| compound | case | theory | remark | infrared intensity per cell for polarization perpendicular to the surface [km/mol] |
|---|---|---|---|---|
| β-Si₃N₄(0001) with 6.0 NH₂/nm² and 6.0 NH/nm² | band of the skeletal bend at CH bonded to two C and Ru (mixed with the bend of CH bonded to two C and Ru; skeletal bend at Ru bonded to five C and N; the higher in wavenumber of 2 such; 2 modes per cell) at the reacting site after the step N-H* + RuCp2 → N-Ru(C5H5)* + CpH, cell covering 1.5 square nanometres | rev-vdW-DF2 | not checked against measurements; the product may have lower forms | 0.2 |
| bare Rh(111) surface | band of the C-C stretch of CH bonded to two C and Rh (mixed with the bend of CH bonded to two C and Rh; the highest in wavenumber of 3 such; 2 modes per cell) at the reacting site after the step RuCp2 → Ru(C5H5)* + C5H5*, cell covering 1.0 square nanometres | DFT (PBEsol) | not checked against measurements; the product may have lower forms | 0.0 |
| α-cristobalite SiO2(101) with 4.9 single silanols per nm² | band of the symmetric C-H stretch of CH3 bonded to C (one mode per cell) at the reacting site after the step Hf-O-H* + ZnEt2 → Hf-O-ZnEt* + C2H6 (earlier: HfCl4 binds at O-H and loses Cl as HCl, then H2O replaces the grafted group's Cl with OH, releasing HCl (three times)), 1.6 nm² cell | r²SCAN+rVV10 | not checked against measurements; the product may have lower forms | 5.1 |
| hydroxylated α-Al2O3(0001), with 15.3 bridging OH per nm² | band of the antisymmetric C-H stretch of CH3 bonded to O (4 modes per cell) at the reacting site after the step O-H* + SiPh(OMe)3 → O-SiPh(OMe)2* + MeOH, 1.4 nm² cell | DFT (PBEsol) | not checked against measurements; the product may have lower forms | 9.3 |
| Si(001)-(2×1) surface terminated with hydrogen except at the reaction site | band of the antisymmetric Si-H stretch of SiH2 bonded to two Si (one mode per cell) at the reacting site after the step Si2H6(g) → Si2H5* + H* (at the two atoms of one dimer (bare Si and bare Si)), cell covering 2.4 square nanometres | r²SCAN+rVV10 | not checked against measurements; the product may have lower forms | 13 |
| bare Mo(110) surface | band of the skeletal bend at C bonded to three C and Ru (the 2nd highest in wavenumber of 3 such; 2 modes per cell) at the reacting site after the step Ru(dmbd)(CO)3 → Ru(dmbd)(CO)2* + CO* (dmbd = 2,3-dimethylbutadiene), cell covering 1.1 square nanometres | rev-vdW-DF2 | not checked against measurements; the product may have lower forms | 0.6 |
| amorphous InGaZnO4 with 6.9 OH per nm² | band of the antisymmetric Mo-O stretch of O bonded to Mo (one mode per cell) at the reacting site before the step O-MoO2Cl* + H2O → O-MoO2(OH)* + HCl (earlier: MoO2Cl2 binds at O-H and loses Cl as HCl), 1.2 nm² cell | DFT (PBEsol) | not checked against measurements; one small patch, and a learned potential made the glass | 24 |
| bare monoclinic HfO2(-111) | band of the antisymmetric C-H stretch of CH3 bonded to Si (3 modes per cell) at the reacting site after the step SiMe2(NMe2)2 → SiMe2(NMe2)* + NMe2*, 1.3 nm² cell | rev-vdW-DF2 | not checked against measurements; the product may have lower forms | 7.9 |